According to DFT (PBEsol), GaCu2Fe (space group No. 123) (at the lattice parameters of FeNi2Ga) has a mean nearest-neighbor separation of 2.515 angstrom and a ⟨dNN⟩ (Cu site, 12-fold coordination) of 2.519 angstrom.
According to r2SCAN meta-GGA, GaAl2WHf2 (space group No. 12) (strained +6.75% in shear between [001] and [010]) has a mean nearest-neighbor separation of 2.724 angstrom, a min. W–1NN distance of 2.608 angstrom and a longest center-to-vertex distance in the W coordination polyhedron of 2.699 angstrom.
At the r2SCAN meta-GGA level, omega-phase titanium (strained +1.2% in shear between [11-20] and [1-100]) shows a mean nearest-neighbor separation of 2.689 angstrom, a min. Ti–1NN distance of 2.622 angstrom and a longest center-to-vertex distance in the Ti coordination polyhedron of 3.003 angstrom.
According to r2SCAN meta-GGA, tin telluride (space group No. 194) (at the lattice parameters of PbTe) has a mean nearest-neighbor separation of 3.288 angstrom and a ⟨dNN⟩ (Sn site, 6-fold coordination) of 3.288 angstrom.
According to HSE06 hybrid DFT, MgPb4S3Se2 (space group No. 107) (strained +4.5% in shear between [100] and [001]) (remark: doubtful: the cells may differ in a second way, such as a distortion that only some of them made, so their differences needn't come from the stated change) has a mean nearest-neighbor separation of 2.735 angstrom, a min. Pb–1NN distance of 2.791 angstrom and a longest center-to-vertex distance in the Pb coordination polyhedron of 3.398 angstrom.
At the r2SCAN meta-GGA level, In3CuPt2La3 (space group No. 189) (strained +4.5% in shear between [0001] and [1-100]) shows a mean nearest-neighbor separation of 2.896 angstrom, a min. In–1NN distance of 2.715 angstrom and a longest center-to-vertex distance in the In coordination polyhedron of 3.560 angstrom.
At the HSE06 hybrid DFT level, high-pressure clinoenstatite (magnesium metasilicate) (strained +5.4% in shear between [001] and [010]) shows a mean nearest-neighbor separation of 1.694 angstrom, a min. O–1NN distance of 1.584 angstrom and a longest center-to-vertex distance in the O coordination polyhedron of 1.691 angstrom.
At the r2SCAN meta-GGA level, Mg2Sc6O (space group Fm-3m) (-4.5% biaxial strain in the (110) plane, other dimensions held) shows a mean nearest-neighbor separation of 2.379 angstrom, a min. Mg–1NN distance of 3.071 angstrom and a longest center-to-vertex distance in the Mg coordination polyhedron of 3.216 angstrom.